the yttrium scandium silver nitride YSc2AgN (space group P4/mmm, #123) was studied in DFT-r2SCAN, where its states at the Fermi level equals 0.63 per eV per atom. Within DFT-r2SCAN, intermetallic CaNiSn2 (space group Cmcm, #63) is found to have a plasma frequency of 4.40 eV, a rms Fermi velocity of 6.95 ×10⁵ m/s, a resistivity times mean free path of 18.5 ×10⁻¹⁶ Ω m², a lowest plasma frequency of 4.31 eV, a highest plasma frequency of 4.54 eV and a resistivity times mean free path along best axis of 15.7 ×10⁻¹⁶ Ω m². Within DFT-r2SCAN, Ni7AlAs2Te2 (space group I4/mmm, #139) is found to have an interband ε2 (3 eV) of 9.0 and an interband ε2 (5 eV) of 6.0. Within r2SCAN+rVV10, the lanthanum bismuth oxide La9Bi5O5 (space group P4/n, #85) is found to have a computed band gap with spin-orbit coupling of 0.00 eV. the potassium cerium chloride K3CeCl6 (space group R-3, #148) was studied in DFT-HSE06, where its computed least direct gap equals 4.83 eV. intermetallic MoNi14Al (space group P4/mmm, #123) was studied in DFT-r2SCAN, where its mean Bader charge (Mo) equals 0.75 e, its mean Bader charge (Ni) equals -0.20 e and its mean Bader charge (Al) equals 2.09 e. intermetallic CaIn2Bi3 (space group C2/c, #15) was studied in r2SCAN+rVV10, where its resistivity times mean free path along worst axis equals 20.4 ×10⁻¹⁶ Ω m². Within DFT-r2SCAN, the palladium copper silicide PdCuSi (space group P4/nmm, #129) is found to have an electrons per atom (filled shells, Pd 4d) of 9.3, a band centre from the Fermi level (filled shells, Pd 4d) of -4.25 eV, an electrons per atom (filled shells, Cu 3d) of 9.7, a band centre from the Fermi level (filled shells, Cu 3d) of -4.18 eV, an electrons per atom (filled shells, Si 3p) of 3.1 and a band centre from the Fermi level (filled shells, Si 3p) of -4.68 eV.